Simulation summary

Q: What does PBEsol ΔSCF on r2SCAN+rVV10 geometries give for a surface O atom (bonded to H and Al, and to B of the adsorbate; donating an H bond to O; 0.6 Å above the adsorbate-free surface's top heavy atom) beside intact adsorbed BBr3 on hydroxylated (0001) surface of α-Al2O3 with a bridging OH density of 15.3 nm⁻² (0.73 nm⁻² coverage) (remark: its lab check passed, but had no case like this; a bond of the surface opens)?
A: The O 1s core-electron binding energy (CEBE) from the adsorbate-free substrate's vacuum level on a scale anchored to one measured line is 536.85 eV and the O 1s binding energy shift relative to the substrate peak is 2.51 eV.

Q: What does PBEsol ΔSCF on r2SCAN+rVV10 geometries give for an O atom (in C8H21HfN2O; bonded to H and Hf; accepting an H bond from O) of the adsorbed product of the step O-Hf(NEt2)3* + H2O → O-Hf(NEt2)2(OH)* + HNEt2 (earlier: Hf(NEt2)4 binds at O-H and loses NEt2 as HNEt2) on α-cristobalite SiO2(101) with 4.9 single silanols per nm² (coverage 0.61 per nm²) (remark: its lab check passed, but had no case like this; the product may have lower forms)?
A: The O 1s core-electron binding energy (CEBE) from the adsorbate-free substrate's vacuum level on a scale anchored to one measured line is 537.07 eV and the O 1s binding energy shift relative to the substrate peak is -0.87 eV.

Task: estimate the r2SCAN ΔSCF on r2SCAN+rVV10 geometries result for an O atom (in C9H17HfN2O3; bonded to 2 O) of the adsorbed product of the step O-Hf(C5H5)(NMe2)2* + O3 → O-Hf(C5H5)(NMe2)(NMeCH2-OOOH)* (earlier: HfCp(NMe2)3 binds at O-H and loses NMe2 as HNMe2) on OH-terminated m-HfO2(-111) (terminal OH: 2.3 nm⁻², bridging OH: 2.3 nm⁻²) (0.76 nm⁻² coverage) (remark: its lab check passed, but had no case like this; the product may have lower forms; less sure, as electrons probably drifted into a level that the hole pulls down).
Answer: O 1s core-electron binding energy (CEBE) from the adsorbate-free substrate's vacuum level on a scale anchored to one measured line 539.90 eV, O 1s binding energy shift relative to the substrate peak 4.70 eV and relaxation contribution to the O 1s chemical shift with respect to the substrate peak 0.68 eV

Task: estimate the r2SCAN ΔSCF on r2SCAN+rVV10 geometries result for an O atom (in CH3O2; bonded to H and C) of reacted HCOOH (turned into CH3O2 (with H from the slab, on Si)) on H-terminated Si0.5Ge0.5(100)-(2×1) (one H per dimer atom) (0.82 nm⁻² coverage) (remark: one random arrangement of the alloy; other products may be lower).
Answer: O 1s core-electron binding energy (CEBE) from the adsorbate-free substrate's vacuum level on a scale anchored to one measured line 537.45 eV

Task: estimate the RPBE ΔSCF on r2SCAN+rVV10 geometries result for an O atom (in C6H5CoO; bonded to C, and to 2 W of the surface) of reacted CoCp(CO)2 (split into C6H5CoO (on W) and CO (on W)) on pristine tungsten (110) substrate (0.88 nm⁻² coverage) (remark: its lab check passed, but had no case like this; other products may be lower).
Answer: oxygen 1s electron binding energy below the Fermi level after calibration against a single experimental peak 531.27 eV

Task: estimate the r2SCAN ΔSCF on r2SCAN+rVV10 geometries result for a surface O atom (bonded to 3 Ru, and to Al of the adsorbate; 0.1 Å above the adsorbate-free surface's top heavy atom) beside intact adsorbed Al(NMe2)3 on Ru(0001), with a quarter layer of O in hcp hollows (2×2) (coverage 0.99 per nm²) (remark: its lab check passed, but had no case like this).
Answer: oxygen 1s electron binding energy below the Fermi level after calibration against a single experimental peak 530.81 eV

Q: What does r2SCAN ΔSCF on r2SCAN+rVV10 geometries give for a surface O atom (bonded to H and Ta, and to Hf of the adsorbate; 0.9 Å below the adsorbate-free surface's top heavy atom; one of 2 alike) beside the adsorbed product of the step O-HfCl3* + H2O → O-HfCl2(OH)* + HCl (earlier: HfCl4 binds at O-H and loses Cl as HCl) on a-Ta2O5 (4.7 OH/nm²) (0.79 nm⁻² coverage) (remark: its lab check passed, but had no case like this; one small patch, and a learned potential made the glass; the surface is metastable, as it has a lower form; the product may have lower forms)?
A: The O 1s core-electron binding energy (CEBE) from the adsorbate-free substrate's vacuum level on a scale anchored to one measured line is 536.70 eV, the O 1s binding energy shift relative to the substrate peak is 1.47 eV, the O 1s BE shift from the substrate line (initial-state part only) is 0.35 eV and the relaxation contribution to the O 1s chemical shift with respect to the substrate peak is 1.12 eV.

Task: estimate the RPBE ΔSCF on r2SCAN+rVV10 geometries result for an O atom (bonded to C; O-C 1.16 Å; one of 2 alike) of gaseous dicobalt octacarbonyl (Co2(CO)8) (in the isolated-molecule limit).
Answer: binding energy Eb of the oxygen 1s level with respect to the vacuum level on a scale anchored to one measured peak 538.62 eV and O 1s binding energy shift relative to O bonded to 2 H in gas-phase H2O -1.28 eV

Q: What does HSE06 ΔSCF on r2SCAN+rVV10 geometries give for an O atom (bonded to C and Ga; one of 6 alike) of gaseous tris(acetylacetonato)gallium (Ga(acac)3) (in the isolated-molecule limit) (remark: its lab check passed, but lacked some of these elements)?
A: The binding energy Eb of the oxygen 1s level with respect to the vacuum level on a scale anchored to one measured peak is 536.74 eV and the O 1s binding energy shift relative to O bonded to 2 H in gas-phase H2O is -3.16 eV.

Task: estimate the PBEsol ΔSCF on r2SCAN+rVV10 geometries result for an O atom (bonded to Ru, and to Ti of the surface; one of 4 alike) of intact adsorbed RuO4 on clean (100) surface of TiN (0.86 nm⁻² coverage) (remark: its lab check passed, but had no case like this; partly dissociated, with a bond stretched by over 18%).
Answer: oxygen 1s electron binding energy below the Fermi level after calibration against a single experimental peak 529.54 eV

Q: What does r2SCAN ΔSCF on r2SCAN+rVV10 geometries give for a surface O atom (bonded to 3 Mo, and to Ga of the adsorbate; 0.2 Å above the adsorbate-free surface's top heavy atom; one of 2 alike) beside reacted GaMe3 (split into C2H6Ga (on O) and CH3 (on Mo)) on O-covered Mo(110) (0.50 ML, threefold sites, 2×1) (0.89 nm⁻² coverage) (remark: its lab check passed, but had no case like this; other products may be lower)?
A: The oxygen 1s electron binding energy below the Fermi level after calibration against a single experimental peak is 530.65 eV.

Q: What does PBEsol ΔSCF on r2SCAN+rVV10 geometries give for an O atom (bonded to C and Al, and to Si of the surface) of intact adsorbed AlMe2(OiPr) on pristine p(2×2)-reconstructed Si(100) with buckled dimers (0.85 nm⁻² coverage) (remark: its lab check passed, but had no case like this; at best metastable, as a reacted form is lower)?
A: The O 1s core-electron binding energy (CEBE) from the adsorbate-free substrate's vacuum level on a scale anchored to one measured line is 537.61 eV.

Q: What does r2SCAN ΔSCF on r2SCAN+rVV10 geometries give for a surface O atom (bonded to Ga and Zn; accepting an H bond from N; 0.2 Å below the adsorbate-free surface's top heavy atom) beside intact adsorbed SiMe3(NHSiMe3) on clean amorphous InGaZnO4 (0.86 nm⁻² coverage) (remark: its lab check passed, but had no case like this; one small patch, and a learned potential made the glass; a bond of the surface opens)?
A: The O 1s core-electron binding energy (CEBE) from the adsorbate-free substrate's vacuum level on a scale anchored to one measured line is 535.44 eV, the O 1s binding energy shift relative to the substrate peak is -0.59 eV, the O 1s BE shift from the substrate line (initial-state part only) is -0.78 eV and the relaxation contribution to the O 1s chemical shift with respect to the substrate peak is 0.19 eV.

Task: estimate the r2SCAN ΔSCF on r2SCAN+rVV10 geometries result for an O atom (in C5CrO5; bonded to Cr, and to 2 Al and Ni of the surface) of reacted Cr(CO)6 (split into C5CrO5 (on Al and Ni) and CO (on Ni)) on clean (110) surface of NiAl (1.08 nm⁻² coverage) (remark: its lab check passed, but had no case like this; other products may be lower).
Answer: oxygen 1s electron binding energy below the Fermi level after calibration against a single experimental peak 530.05 eV

Task: estimate the PBEsol ΔSCF on HSE06 geometries result for the mean line of the regular O atoms inside the amorphous InGa3Zn2O8 in a stack of a-Al2O3/a-InGa3Zn2O8 stack (remark: one small model of the interface).
Answer: O 1s peak position (binding energy, amorphous InGa3Zn2O8 VBM at zero, calibrated to one experimental peak) 529.22 eV

Q: What does HSE06 ΔSCF on r2SCAN+rVV10 geometries give for a surface O atom (bonded to 2 Zr, and to B of the adsorbate; level with the adsorbate-free surface's top heavy atom) beside reacted B2H6 (rearranged) on clean monoclinic ZrO2(-111) slab (0.75 nm⁻² coverage) (remark: its lab check passed, but had no case like this; other products may be lower)?
A: The O 1s core-electron binding energy (CEBE) from the adsorbate-free substrate's vacuum level on a scale anchored to one measured line is 535.89 eV and the O 1s binding energy shift relative to the substrate peak is 0.71 eV.

Q: What does PBEsol ΔSCF on r2SCAN geometries give for an O atom (bonded to 1 Si at 1.58 Å and 1 Ru at 2.00 Å with an angle of 119°; 2.0 Å into the amorphous SiO2 from the electrode's outer plane) in a stack of amorphous SiO2 between Ru(0001) electrodes with 1.1 more O per nm² (remark: atoms' shifts narrowly missed their lab check; one small model of the interface; the oxide's binding energies are probably too high)?
A: The O 1s CEBE (zero at EF, scale calibrated to one measured line) is 530.26 eV.

Task: estimate the RPBE ΔSCF on r2SCAN+rVV10 geometries result for an O atom (in O2; bonded to O, and to 2 Cu of the surface) of reacted O3 (split into O2 (on Cu) and O (on Cu)) on pristine copper (111) substrate (1.14 nm⁻² coverage) (remark: other products may be lower).
Answer: oxygen 1s electron binding energy below the Fermi level after calibration against a single experimental peak 530.51 eV

Task: estimate the r2SCAN ΔSCF result for an added O atom (bonded to 3 Al at 1.75 to 1.91 Å; 3.5 Å into the amorphous Al2O3 from the electrode's outer plane) at interstitial O (3.5 Å into the amorphous Al2O3 from the electrode's outer plane) in a stack of amorphous Al2O3 layer between (110)-oriented molybdenum electrodes with an additional 6.2 oxygen atoms per square nanometre (remark: atoms' shifts narrowly missed their lab check; one small model of the interface; the stack has a lower, rebuilt form; includes a wider rearrangement of the stack; the oxide's binding energies are probably too high).
Answer: O 1s CEBE (zero at EF, scale calibrated to one measured line) 531.69 eV

Task: estimate the PBEsol ΔSCF on r2SCAN+rVV10 geometries result for an O atom (bonded to H and O; donating an H bond to N) of intact adsorbed H2O2 on distorted form of the adsorbate-free c-TaN(100) surface (0.65 nm⁻² coverage) (remark: its lab check passed, but had no case like this; the thin slab distorts; the surface is metastable, as it has a lower form; the slab is probably too thin, so it may be 0.4 eV off; at best metastable, as a reacted form is lower).
Answer: oxygen 1s electron binding energy below the Fermi level after calibration against a single experimental peak 531.87 eV

Task: estimate the HSE06 ΔSCF on r2SCAN+rVV10 geometries result for an O atom (in MoO2; bonded to Mo, and to Ti of the surface) of the adsorbed product of the step MoO2Cl* → MoO2* + Cl* (earlier: MoO2Cl2 dissociates at its bond to Cl) on clean anatase-TiO2(101) slab (0.86 nm⁻² coverage) (remark: its lab check passed, but had no case like this; the product may have lower forms).
Answer: O 1s core-electron binding energy (CEBE) from the adsorbate-free substrate's vacuum level on a scale anchored to one measured line 535.89 eV and O 1s binding energy shift relative to the substrate peak 0.25 eV

Q: What does PBEsol ΔSCF on r2SCAN geometries give for an added O atom (bonded to 3 Hf at 2.10 to 2.20 Å and 1 Ti at 2.16 Å; 2.1 Å into the monoclinic HfO2(010) from the electrode's outer plane) at interstitial O (2.1 Å into the monoclinic HfO2(010) from the electrode's outer plane) in a stack of TiN(001)/monoclinic HfO2(010)/TiN(001) capacitor (remark: atoms' shifts narrowly missed their lab check; one small model of the interface; the stack has a lower, rebuilt form; includes a wider rearrangement of the stack; atoms move off their sites; the oxide's binding energies are probably too high)?
A: The O 1s CEBE (zero at EF, scale calibrated to one measured line) is 531.53 eV.

Task: estimate the r2SCAN ΔSCF on r2SCAN+rVV10 geometries result for an O atom (in C2H5O3Zn; bonded to O and Zn) of the adsorbed product of the step O-ZnEt* + O3 → O-Zn(OOOEt)* (earlier: ZnEt2 binds at O-H and loses Et as C2H6) on hydroxylated wurtzite ZnO(0001), with 5.6 bridging OH per nm² (coverage 0.92 per nm²) (remark: its lab check passed, but had no case like this; the slab has an unscreened polarization field; the slab's own field lowers the top's lines by roughly 0.2 eV against the substrate's; the product may have lower forms).
Answer: O 1s core-electron binding energy (CEBE) from the adsorbate-free substrate's vacuum level on a scale anchored to one measured line 535.05 eV, O 1s binding energy shift relative to the substrate peak 1.77 eV and O 1s BE shift from the substrate line (initial-state part only) 0.85 eV